Calculated properties

With a mean-field microkinetic model on RPBE//rev-vdW-DF2 (worse than guessing on published processes), we obtain for thermal ALD of TiSi2 on Si/Ti-terminated C54-TiSi2(131) (axes a < b < c) from TiCl4, then Si2H6 (doses: 10 Pa for 2 s then 100 Pa for 10 s, with 5 s purges) (remark: this model missed its lab check; some by-products' volatility is assumed; saturation is unsure, as dense layers rebuild the surface) a lowest temperature of the ALD window (scanned from 50 to 400 °C) of 350 °C and a highest temperature of the ALD window (scanned from 50 to 400 °C) of 375 °C.
Calculations on the intermediate in the aqueous cleavage of the Si-N bond of Si(SiH3)3-NHSiH3 (a cluster model of silicon-rich nitride) by acid hydrolysis with H3O⁺ (3 further explicit waters, etchant at 1 mol/L, associative path; at this point: adduct) with ωB97M-V/SMD//B3LYP-D4 yield a Si-N Wiberg bond order (bond to the leaving group) of 0.41, an intrinsic atomic orbital charge on the central Si of 0.35 e, an intrinsic atomic orbital charge on the leaving N of -0.94 e and a Si-O Wiberg bond order (new bond) of 0.33.
Calculations on the gas-phase dissociation CoCp(CO)(thf) → CoCp(CO) + THF (thf: tetrahydrofuran) with PBE0-D3(BJ)//ωB97X-D3(BJ) (remark: not checked against measurements; the double hybrid and the other functionals disagree; a ground state's spin is unsure) yield a bond dissociation energy at 0 K of 0.44 eV.
With ωB97X-D3(BJ), we obtain for the reactant complex of the gas-phase reaction HfCp2Cl2 + SiH(OSiH3)3 → HfHCpCl2 + Si(OSiH3)3(cyclo[CHCHCHCHCH]) (singlet; second reactant: a molecular model of a hydride; surface modeled: silica) a Si-C distance (bond that the reaction forms) of 3.98 Å and a Si-C Mayer bond order (bond that the reaction forms) of 0.00.
Calculations on a Zn atom (bonded to 4 O; 3.17 Å from the defect) at interstitial H (charge +1; as a hydroxyl; nearest metals Zn at 2.5 Å, In at 2.6 Å, In at 2.6 Å, In at 3.0 Å and Zn at 3.2 Å) in amorphous In-Zn oxide (In:Zn = 5:1) with HSE06 on r2SCAN geometries (remark: such values missed their lab check; a learned potential made the glass) yield a quadrupole coupling C_Q of ⁶⁷Zn of -22.6 MHz.
With optB88-vdW//rev-vdW-DF2, we obtain for the elementary step MoI4(ads) + SiCl3(ads) → MoI3(ads) + SiCl3I(ads) on Mo/Si-terminated tetragonal MoSi2(110) (remark: this method puts whole depositions too far uphill) a reaction energy (each species adsorbed separately) of 0.70 eV.
With optB88-vdW//rev-vdW-DF2, we obtain for the reaction Co(tmeda)Cl2(g) + 5/3 AlI3(g) → CoAl(s) + 2/3 AlCl3(g) + 1/2 C2H4(g) + 2 HCN(g) + 5/2 I2(g) + 3 CH4(g) (tmeda: tetramethylethylenediamine) (remark: this method missed its lab check, putting depositions too far uphill) an electronic reaction energy of 3.92 eV, a reaction free energy with each gas at 1 bar (200 °C) of -0.77 eV, a reaction free energy with each gas at 1 bar (300 °C) of -1.63 eV and a reaction free energy with each gas at 1 bar (400 °C) of -2.48 eV.
Calculations on the aqueous reaction Si(NHSiH3)(NH2)2-NH2 + H2F3⁻ (Si–N scission, SiN_x cluster model) (extra explicit waters: 3, etchant: 1 M, mechanism: associative) with ωB97M-V/SMD//B3LYP-D4 (remark: this method missed its lab check; ωB97M-V's Si-N barriers are far below those from measured etch rates) yield a gas-phase electronic part of the Gibbs energy barrier at 25 °C of 23.0 kJ/mol, a continuum solvation part of the Gibbs energy barrier at 25 °C of 22.5 kJ/mol, a zero-point part of the Gibbs energy barrier at 25 °C of -13.8 kJ/mol, a thermal enthalpy part of the Gibbs energy barrier at 25 °C of 5.5 kJ/mol and an entropic (-TΔS) part of the Gibbs energy barrier at 25 °C of -13.9 kJ/mol.
Calculations on an O atom (bonded to 4 In; 2.86 Å from the defect) at an O vacancy holding one H (charge +1; as H on metal; the missing O was bonded to 4 In; nearest metals In at 2.2 Å, In at 2.2 Å, In at 2.4 Å, In at 2.6 Å and In at 3.6 Å) in amorphous In-Ga oxide (In:Ga = 2:1) with r2SCAN (remark: not checked against measurements; a learned potential made the glass; without the cell's charged background, about 0.2 eV higher per unit of positive charge; with the core hole its sign may differ) yield an initial-state O 1s binding-energy shift (relative to its element's mean in the defect-free film) of 0.56 eV and an initial-state O 1s binding-energy shift (relative to the same atom without the defect) of 0.23 eV.
With binary-encounter-Bethe (BEB) theory on G0W0 levels//ωB97X-D3(BJ), we obtain for gaseous SnH2Et (name: ethyldihydridotin) (remark: not checked against measurements) a total electron-impact ionization cross section at 50 eV of 11.4 Å², a total electron-impact ionization cross section at 70 eV of 11.5 Å², a total electron-impact ionization cross section at 100 eV of 10.7 Å², a total electron-impact ionization cross section at 200 eV of 8.02 Å², a total electron-impact ionization cross section at 500 eV of 4.49 Å² and a total electron-impact ionization cross section at 1000 eV of 2.67 Å².
With HSE06 ΔSCF on r2SCAN geometries, we obtain for the (Sn_{Hf}–W_{Hf}) defect complex in m-hafnia (charge +2, atom: Sn with 6 O at 2.01 to 2.16 Å, part of the defect) (remark: such values missed their lab check, which had only other elements) a core-level Sn 3d binding-energy shift (relative to Sn on Hf's site at charge 0) of 0.35 eV.
Calculations on the reaction SiH2Cl2(g) + H* → SiH2Cl* + HCl(g) (exchange with a surface group; the molecule's Cl atom bonds to the surface group's H atom, and the rest of the molecule stays on the surface) at a surface Ga atom on H-terminated GaN(0001) (H on 3 of every 4 surface atoms, 1.05 nm² slab cell) with rev-vdW-DF2//r2SCAN+rVV10 (remark: not checked against measurements) yield an activation barrier (from an intermediate) of 0.99 eV, a transition-state energy (relative to the separated reactants) of 0.24 eV, a reverse barrier (from an intermediate) of 0.60 eV and an overall barrier (largest rise from any state to a later one, desorption included) of 1.42 eV.
Calculations on arsenic on the gallium sublattice at the Ga-core Lomer dislocation in GaP (gallium(III) phosphide) in F-43m (Burgers vector 1/2⟨110⟩, line along ⟨110⟩, glide plane (001), core structure: 5/7 ring, one defect per 15.4 Å of line) with r2SCAN (remark: not checked against measurements; includes the potential of a charged line, which depends on the cell; the crystal between the cell's cores is strongly sheared) yield a transition level above the bulk valence band (+2/0, at the core) of 1.04 eV.
With HSE06, we obtain for the (Ga_{Ti}–V_{O}) defect complex in rutile titania (charge 0, spin 1/2, about C1 symmetry, nucleus: O with 3 Ti at 1.84 to 2.02 Å, 2.02 Å from the atom with the most spin) (remark: the defect's images may have set the spin's place) an isotropic ¹⁷O hyperfine coupling a of 6.48 MHz, an axial ¹⁷O hyperfine coupling b (A∥ = a + 2b) of -3.01 MHz, a quadrupole coupling eQVzz/h of ¹⁷O of -1.29 MHz, a field-gradient asymmetry η of 0.84, a net spin on the atom (in its Voronoi cell) of 0.015 electrons and a net s spin on the atom (in its PAW sphere) of -0.001 electrons.
Calculations on Re_{Cd} in sphalerite-type cadmium telluride (atoms exchanged with reservoirs of the pure elements) with r2SCAN+rVV10 with HSE06 band edges (remark: not checked against measurements) yield a formation energy with Fermi level in mid gap of 4.31 eV and a most stable charge with Fermi level in mid gap of 1 e.
Calculations on wurtzite ZnO with Zr on 2.08% of the cation sites and compensating vacancies on 2.08% of the cation sites (stress-free, one quasi-random Zn46ZrO48 cell, single domain) with r2SCAN (remark: the same calculation in r2SCAN+rVV10 missed its lab check) yield a piezoelectric constant d33 of 13.6 pm/V, a piezoelectric constant d31 of -6.3 pm/V, a piezoelectric constant d15 of -12.1 pm/V and a piezoelectric constant d33,f of a clamped film (along c) of 6.97 pm/V.